Computed values

optB86b-vdW on r2SCAN geometries predicts that vacancy-mediated migration of Os in metallic silver [Fm-3m] (substituting for Ag, as a complex with a vacant Ag site) (remark: the same calculation in r2SCAN missed its lab check on differences between solutes) has an E_a for diffusion, equilibrium c_v of 2.49 eV and an activation energy for diffusion with a frozen-in vacancy concentration of 1.55 eV.

RPBE on r2SCAN geometries predicts that Zr migration by the vacancy mechanism in Re [P63/mmc] (on Re's site, paired with a vacancy of Re) (remark: the same calculation in r2SCAN missed its lab check on differences between solutes) has an E_a for diffusion, equilibrium c_v of 4.14 eV and an activation energy for diffusion with a frozen-in vacancy concentration of 1.02 eV.

optB86b-vdW on r2SCAN geometries predicts that vacancy-mediated migration of Cd in titanium trialuminide [I4/mmm] (substitutional on the Al site, paired with an Al vacancy, chemical potentials limited by the elemental phases or spontaneous vacancy formation, competing compounds neglected) (remark: the same calculation in r2SCAN missed its lab check; an upper bound; diffusion in real samples may be far faster) has a diffusion activation energy at the equilibrium vacancy concentration under Ti-rich conditions of 2.52 eV and a diffusion activation energy at the equilibrium vacancy concentration under Al-rich conditions of 3.06 eV.

r²SCAN predicts that vacancy-mediated migration of Re in titanium monosilicide [Pnma] (substituting for Ti, with an Ti vacancy partner, cell setting b < c < a, rich conditions bounded by the elemental phases or by spontaneous vacancy formation, other compounds neglected) (remark: this method missed its lab check; diffusion in real samples may be far faster) has a diffusion activation energy at the equilibrium vacancy concentration under Ti-rich conditions of 6.52 eV and a diffusion activation energy at the equilibrium vacancy concentration under Si-rich conditions of 4.91 eV.

r²SCAN predicts that vacancy-mediated migration of Hf in trimolybdenum silicide [Pm-3n] (substitutional on the Mo site, paired with a Mo vacancy, chemical potentials limited by the elemental phases or spontaneous vacancy formation, competing compounds neglected) (remark: this method missed its lab check; diffusion in real samples may be far faster) has a diffusion activation energy at the equilibrium vacancy concentration under Mo-rich conditions of 5.40 eV and a diffusion activation energy at the equilibrium vacancy concentration under Si-rich conditions of 4.96 eV.

optB86b-vdW on r2SCAN geometries gives vacancy-mediated migration of Sn in OsAl [Pm-3m] (substitutional on the Os site, paired with an Os vacancy, chemical potentials limited by the elemental phases or spontaneous vacancy formation, competing compounds neglected) (remark: the same calculation in r2SCAN missed its lab check; an upper bound; diffusion in real samples may be far faster) a diffusion activation energy at the equilibrium vacancy concentration under Os-rich conditions of 4.13 eV and a diffusion activation energy at the equilibrium vacancy concentration under Al-rich conditions of 3.39 eV.

optB86b-vdW on r2SCAN geometries gives vacancy-mediated migration of Ge in vanadium aluminium carbide [P6_3/mmc] (substituting for Al, as a complex with a vacant Al site) (remark: the same calculation in r2SCAN missed its lab check; diffusion in real samples may be far faster) a Q with thermal equilibrium vacancies (relative to bulk Al) of 3.42 eV.

r²SCAN predicts that vacancy-mediated migration of Re in divanadium nitride [P-31m] (substitutional on the V site, paired with a V vacancy, chemical potentials limited by the elemental phases or spontaneous vacancy formation, competing compounds neglected) (remark: this method missed its lab check; diffusion in real samples may be far faster) has a diffusion activation energy at the equilibrium vacancy concentration under V-rich conditions of 5.73 eV and a diffusion activation energy at the equilibrium vacancy concentration under N-rich conditions of 4.09 eV.

r²SCAN predicts that vacancy-mediated migration of Rh in Ni2Al3 [P-3m1] (substitutional on the Ni site, paired with a Ni vacancy, chemical potentials limited by the elemental phases or spontaneous vacancy formation, competing compounds neglected) (remark: this method missed its lab check; diffusion in real samples may be far faster) has a diffusion activation energy at the equilibrium vacancy concentration under Ni-rich conditions of 4.79 eV and a diffusion activation energy at the equilibrium vacancy concentration under Al-rich conditions of 3.19 eV.

r²SCAN gives Pd migration by the vacancy mechanism in RuSi [Pm-3m] (on Si's site, paired with a vacancy of Si, rich limits set by the pure elements or spontaneous vacancies, ignoring other compounds) (remark: this method missed its lab check; may not be converged with the cell's size; diffusion in real samples may be far faster) a diffusion activation energy at the equilibrium vacancy concentration under Ru-rich conditions of 3.34 eV and a diffusion activation energy at the equilibrium vacancy concentration under Si-rich conditions of 3.61 eV.

r²SCAN gives vacancy-mediated migration of Y in platinum dialuminide [Fm-3m] (substitutional on the Al site, paired with an Al vacancy, chemical potentials limited by the elemental phases or spontaneous vacancy formation, competing compounds neglected) (remark: this method missed its lab check; may not be converged with the cell's size; diffusion in real samples may be far faster) a diffusion activation energy at the equilibrium vacancy concentration under Pt-rich conditions of 1.42 eV and a diffusion activation energy at the equilibrium vacancy concentration under Al-rich conditions of 2.87 eV.

RPBE on r2SCAN geometries gives vacancy-mediated migration of Ir in rhodium aluminide [Pm-3m] (Ir_Al + V_Al start, lowest-energy pair with Ir on the Rh site, rich limits from the elemental phases or spontaneous vacancy formation, competing phases ignored) (remark: the same calculation in r2SCAN missed its lab check; an upper bound; diffusion in real samples may be far faster) a diffusion activation energy at the equilibrium vacancy concentration under Rh-rich conditions of 1.86 eV and a diffusion activation energy at the equilibrium vacancy concentration under Al-rich conditions of 3.44 eV.

r²SCAN predicts that Sn migration by the vacancy mechanism in VN [P-6m2] (on N's site, paired with a vacancy of N, rich limits set by the pure elements or spontaneous vacancies, ignoring other compounds) (remark: this method missed its lab check; a structure wasn't relaxed in its final electronic state; an upper bound; diffusion in real samples may be far faster) has a diffusion activation energy at the equilibrium vacancy concentration under V-rich conditions of 4.10 eV and a diffusion activation energy at the equilibrium vacancy concentration under N-rich conditions of 6.81 eV.

r²SCAN predicts that vacancy-mediated migration of Hf in zirconium [P6_3/mmc] (substituting for Zr, as a complex with a vacant Zr site) (remark: this method missed its lab check on differences between solutes) has an E_a for diffusion, equilibrium c_v of 3.23 eV and an activation energy for diffusion with a frozen-in vacancy concentration of 0.94 eV.

optB86b-vdW on r2SCAN geometries predicts that vacancy-mediated migration of Sn in niobium(III) nitride [P-6m2] (substitutional on the N site, paired with a N vacancy, chemical potentials limited by the elemental phases or spontaneous vacancy formation, competing compounds neglected) (remark: the same calculation in r2SCAN missed its lab check; an upper bound; diffusion in real samples may be far faster) has a diffusion activation energy at the equilibrium vacancy concentration under Nb-rich conditions of 5.16 eV and a diffusion activation energy at the equilibrium vacancy concentration under N-rich conditions of 7.83 eV.

optB86b-vdW on r2SCAN geometries gives vacancy-mediated migration of La in dinickel silicide [Pnma] (substitutional on the Ni site, paired with a Ni vacancy, b < a < c setting, chemical potentials limited by the elemental phases or spontaneous vacancy formation, competing compounds neglected) (remark: the same calculation in r2SCAN missed its lab check; the whole cell distorts, so it may depend on the cell's size; diffusion in real samples may be far faster) a diffusion activation energy at the equilibrium vacancy concentration under Ni-rich conditions of 1.87 eV and a diffusion activation energy at the equilibrium vacancy concentration under Si-rich conditions of 1.07 eV.